First-principles data

According to r²SCAN+rVV10, the reaction GaMe3 → GaMe2* + Me* (dissociative adsorption) on SiO2(0001) (α-quartz, bare, siloxane termination) (cell area 1.44 nm²) (remark: one edge is a state of the slab's back) has a position of the slab's highest filled level on the vacuum scale prior to the reaction step of -8.78 eV and a lowest unoccupied energy level of the starting slab with respect to vacuum of -2.26 eV.
At the optB86b-vdW on r²SCAN geometries level, Pt solute in niobium(III) nitride (NbN) (P-6m2, No. 187) (chemical potentials bounded by the elemental phases or spontaneous vacancy formation, competing compounds not considered) (remark: not checked against measurements) shows an activation energy for interstitial diffusion at equilibrium under Nb-rich conditions, referenced to the most stable site of 9.04 eV and an activation energy for interstitial diffusion at equilibrium under N-rich conditions, referenced to the most stable site of 11.71 eV.
At the r²SCAN+rVV10 level, the reaction Na-O + NH3 → Na-NH2 + H-O of one molecule with one Na-O bond in Na2Si2O5 (amorphous) (one representative site: d(Na–O) = 2.24 Å, attacked Na neighbors 5 O, leaving O neighbors 1 Si + 3 Na, ∠Na–O–X = 86°, 116°, 120° from this bond) (remark: barely checked against measurements; a learned potential made the glass; other bonds change too; probably about 0.2 eV too low, to judge by coupled cluster on molecules; the search is unsure in glasses with a metal; the attacked bond doesn't fully break; includes a lasting rearrangement of the glass; a higher saddle may lie on the way) shows a transition-state energy relative to the gas-phase molecule and pristine glass of 1.65 eV.
At the r²SCAN level, an extra Sb atom in organosilicate glass (SiCOH) with one methyl group to three Si (q = -1, average of the lowest-energy sites of the cells) (remark: the glass is a bond-switching model) shows a QTAIM charge of Sb of -0.11 e and a total spin moment M_tot of 0.0 μB.
At the rev-vdW-DF2 level, the reaction Ru(EtCp)(dmpd)* → Ru(CH3C(CH)CHC(CH2)CH3)(EtCp)* + H* on Ru(0001) precovered with 7.5 CO per nm² (1.59 nm² cell, dmpd: 2,4-dimethylpentadienyl) (remark: this method missed its lab check on clean surfaces' barriers; any barrier to entering the layer is left out) shows a TS energy vs. gas-phase reactant of -1.39 eV.
According to r²SCAN, an In atom (with a share of the trapped electrons; neighbours O at 2.07, 2.13 and 2.21 Å; nearest metal In at 2.84 Å; 1.78 Å from the defect) at an O vacancy with one H 4.2 Å away (charge -1; as H on metal; the missing O was bonded to 2 In and 1 Zn; the metals nearest to the vacant site are In at 1.6 Å, In at 1.8 Å, Zn at 2.2 Å, Zn at 2.6 Å and In at 3.4 Å) in low-density amorphous structure of InGaZnO4 at 5.24 grams per cubic centimetre (remark: such values missed their lab check, which had only other elements; a learned potential made the glass; metals trap two of the electrons, and in HSE06 such forms are almost never as stable as charge +1) has an indium-115 quadrupolar coupling C_Q of 201 MHz and a η (EFG) of 0.83.
At the LDA level, antipolar orthorhombic (Pbca) HfO2 with Y on 6.25% of the cation sites and Nb on 6.25% of the cation sites (clamped to the polar phase's (001) plane at +2% biaxial strain, in its own lowest orientation, one quasi-random Hf28Y2Nb2O64 cell) (remark: not checked against measurements) shows a shortest cell edge in the pseudocubic setting of 4.881 Å, an intermediate edge length of the pseudocubic cell of 5.089 Å and a longest pseudocubic lattice parameter of 5.293 Å.
According to r²SCAN+rVV10, the reaction O-WCl4* + H2O → O-WCl3(OH)* + HCl (co-reactant's ligand exchange; following O-H* + WCl5 → O-WCl4* + HCl; the grafted W is bonded to one O of the surface) on α-Al2O3(0001), hydroxylated, 15.3 bridging OH groups/nm² (1.37 nm² supercell) (remark: this method missed its lab check on barriers) has an activation barrier from the adsorbed state of 0.87 eV, an ETS − E(separated reactants) of 0.15 eV, an Eb,rev referenced to the adsorbed products of 0.49 eV and an energetic span δE, max(Ej − Ei) with state j after state i, desorption included of 0.93 eV.
At the r²SCAN on HSE06 geometries level, a Pd-on-Sn substitution (PdSn) in rutile tin(IV) oxide (charge +1, spin 1/2, about C2v symmetry, nucleus: O with 1 Pd at 1.95 Å and 2 Sn at 2.27 Å, with the most spin) shows a nuclear quadrupole coupling constant of ¹⁷O of -1.39 MHz and a local spin population from Voronoi analysis of 0.459 electrons.
At the G0W0@ωB97X-D3(BJ)//ωB97X-D3(BJ) level, gaseous Zr(OMe)3(OSiMe3) (name: trimethoxo(trimethylsiloxo)zirconium) (remark: not checked against measurements) shows an IE of occupied level 1, numbered from the top with degenerate levels merged of 10.0 eV, an IE of occupied level 2, numbered from the top with degenerate levels merged of 10.0 eV, an IE of occupied level 3, numbered from the top with degenerate levels merged of 10.4 eV, an IE of occupied level 4, numbered from the top with degenerate levels merged of 10.6 eV, an IE of occupied level 5, numbered from the top with degenerate levels merged of 11.0 eV and an IE of occupied level 6, numbered from the top with degenerate levels merged of 12.1 eV.
At the r²SCAN level, Sr- and Ta-codoped o-Hf0.5Zr0.5O2 (Pca2₁), Sr at 3.12% and Ta at 6.25% of the cation sublattice (σ = 0, Zr15Hf14Ta2SrO64 SQS (one configuration), monodomain, direction 1 = longest axis, direction 3 = +P defined from the fluorite structure) (remark: not checked against measurements) shows a d33 piezoelectric coefficient of -1.7 pm/V, a d31 piezoelectric coefficient of -4.6 pm/V, a d32 piezoelectric coefficient of -2.2 pm/V, a d15 piezoelectric coefficient of -3.3 pm/V, a d24 piezoelectric coefficient of 8.6 pm/V and a piezoelectric strain coefficient d33,f of a laterally clamped film, along c of -3.65 pm/V.
According to ωB97M-V//ωB97X-D3(BJ), the gas-phase dissociative ionization e⁻ + Sb(NHMe)3 → Sb(NHMe)2 + NHMe⁺ (rearranged) + 2 e⁻ (remark: not checked against measurements) has a thermochemical threshold Eth(0 K) of 8.54 eV.